First-principles data

thermal ALD of Ir on Ir(211) from Ir(C2H4)2Cp, then H2, doses: 10 Pa for 2 s then 100 Pa for 10 s, with 5 s purges
functional: a mean-field microkinetic model on RPBE//rev-vdW-DF2 (worse than guessing on published processes)
remark: this model missed its lab check; every site acts as a step edge in the model; the precursor already loosens a ligand as it lands; the model has no sink for the precursor's carbon, so any that stays limits growth; self-limited growth
net number of Ir atoms deposited per unit area per cycle at 100 °C: 0.17 atoms/nm²
net number of Ir atoms deposited per unit area per cycle at 200 °C: 1.1 atoms/nm²
net number of Ir atoms deposited per unit area per cycle at 300 °C: 1.0 atoms/nm²
net number of Ir atoms deposited per unit area per cycle at 400 °C: 0.71 atoms/nm²

AB-type thermal ALD of IrSi (A = Ir(CH2CHCH2)(CO)3, B = Si3H8) on Si-terminated IrSi(011) (cell axes b < a < c), doses: 10 Pa for 2 s then 100 Pa for 10 s, with 5 s purges
functional: a mean-field microkinetic model on RPBE//rev-vdW-DF2 (worse than guessing on published processes)
remark: this model missed its lab check; growth from the precursor alone may be false; the model has no sink for the precursor's carbon, so any that stays limits growth; unlimited, CVD-like growth from an endless supply of gas, off the film's composition, with solid C favoured
net number of Ir atoms deposited per unit area per cycle at 300 °C: 11 atoms/nm²
net number of Si atoms deposited per unit area per cycle at 300 °C: 0.60 atoms/nm²
net number of Ir atoms deposited per unit area per cycle at 400 °C: 350 atoms/nm²
net number of Si atoms deposited per unit area per cycle at 400 °C: 2.9 atoms/nm²